Formula	Space group	Case	Method	Computed E_gap [eV]	experiment
Sr3PdAl3Ge2	P-62m	-	DFT-LDA	0.00	-
LaBiO3	Pnma	(100) surface, 9.7 Å film	GGA-PBEsol	2.31	-
SrYSe2F	P4/nmm	-	HSE03	0.60	-
Co2AlSi	Fm-3m	(110) surface, 7.9 Å film	HSE	0.00	-
(0001) Au3Cu3Ga surface	P63/m	slab thickness = 11.2 Å	r²SCAN	0.00	-
(001) Au6Ag5Ge surface	Immm	slab thickness = 18.3 Å	r²SCAN+SOC	0.00	-
YZr5Zn6	Immm	-	HSE	0.00	-
(100) CuBiO3 surface	Pnma	slab thickness = 13.2 Å	HISS	0.00	-
Nb3B4	Immm	-	HSE03+SOC	0.00	band gap = 0 eV (metallic, no gap)
(100) Sc4GeO8 surface	C2/m	slab thickness = 10.1 Å	HSE	5.69	-
BaTaSbO6	P312	-	TM	2.92	-
Cu2HgSiSeTe3	Cm	-	HSE	0.78	-
PdCu2Au4	P4/mmm	-	r²SCAN	0.00	-
InGaAlAs3	P3m1	-	MGGAC	1.48	-
Rb4Na2BiAs	C2/m	-	HSEsol	0.42	-
V2ZnN	P63/mmc	-	HISS	0.00	-
Pd5Ni	R32	-	HSE	0.00	-
YNi4GaAl2	R-3m	-	HSE	0.00	-
La7Bi3N2	Cmmm	(010) surface, 12.7 Å film	GGA-PBEsol	0.00	-
MgPd6Ga8	-	(10-11) film, about 12 Å thick (on the ordered crystal's own axes), with Sn for the outermost Ga	DFT-LDA	0.00	-
(10-10) In3Se surface	R-3m	slab thickness = 3.4 Å	HISS	0.00	-
Ta4Mo	-	(001) slab, approx. thickness: 8 Å, orientation: {100} (parent cubic basis), substitution: V for outermost Ta	r²SCAN	0.00	-
NbPd6Zn	P4/mmm	-	HISS	0.00	-
MgPd3Cu2	P-3m1	(10-10) surface, 14.7 Å film	HSE	0.00	-